{"formula": "monoclinic Pt₄Fe₃Ta₂", "sg": "C2/m", "xc": "DFT (r2SCAN)", "DOS at E_F with SOC [per eV per atom]": 0.53, "spin-orbit-corrected cohesive energy E_coh [eV/atom]": 5.96}
{"formula": "monoclinic W₃Ti₂As₄", "sg": "Cm", "xc": "DFT (r2SCAN)", "formation energy [eV/atom]": -0.41}
{"formula": "monoclinic TlSbO₂", "sg": "C2/c", "xc": "r²SCAN+rVV10", "energy above the hull (EAH) [meV/atom]": 10, "E_coh [eV/atom]": 3.93, "density [g/cm³]": 7.47, "formation energy per atom including spin-orbit coupling [eV/atom]": -1.169}
{"formula": "tetragonal CrLa₂C₂", "sg": "P4₂/mnm", "xc": "DFT (r2SCAN)", "local magnetic moment on Cr [Bohr magnetons]": 1.10}
{"formula": "TiNb2Rh3", "sg": "Cmmm", "xc": "DFT (r2SCAN)", "D(E_F) [per eV per atom]": 0.73}
{"formula": "orthorhombic BaKAsO₄", "sg": "Pnma", "xc": "DFT (r2SCAN)", "modulus of rigidity (G) [GPa]": 20.7, "elastic modulus [GPa]": 55.0, "negative ratio of transverse to axial strain": 0.33, "density [g/cm³]": 4.43, "bulk modulus (K) [GPa]": 53.0, "elastic anisotropy (universal index)": 1.7}
{"formula": "La2FeGa10", "sg": "I4/mmm", "xc": "DFT (r2SCAN)", "elastic constant C11 [GPa]": 116, "elastic constant C12 [GPa]": 50.6, "elastic constant C13 [GPa]": 59.9, "elastic constant C33 [GPa]": 133, "elastic constant C44 [GPa]": 41.0, "elastic constant C66 [GPa]": 27.0}
{"formula": "KAu4Sn6", "sg": "Fddd", "xc": "DFT (r2SCAN)", "modulus of rigidity (G) [GPa]": 24.4, "elastic modulus [GPa]": 64.9, "negative ratio of transverse to axial strain": 0.33, "density [g/cm³]": 9.41, "bulk modulus (K) [GPa]": 63.5, "elastic anisotropy (universal index)": 0.30}